DFT results

Formula & Space group & Method & Remark & Result \\
\hline
MgTiCu4 & Cmmm & hybrid DFT (HSE06) & - & calculated band gap 0.00 eV \\
ordered PbSe0.75S0.25 & Cm & DFT (PBEsol) & without LO-TO splitting & highest zone-center phonon 254 cm⁻¹ \\